With MACE-MPA-0 (machine-learned potential), we obtain for Cs2K3NaO2Te (space group P-4m2) a lowest optical phonon frequency at Γ (imaginary shown as negative) of 34.67 cm-1.

Calculations on W3Ag (space group P2/m) with PBE yield a d_min(W–first shell) of 2.597 angstrom and a first-shell W bond distance (max.) of 3.369 angstrom.

With HSE06@PBE, we obtain for cubic NaCsGeCl6 (space group F-43m, No. 216) (+0.8% (110) biaxial strain) a calculated min. direct gap of 2.793 eV.

Calculations on GaAlP2 (space group R3m) with PET-OMat-S+D3(BJ) (machine-learned potential) yield an incompressibility of 85 GPa.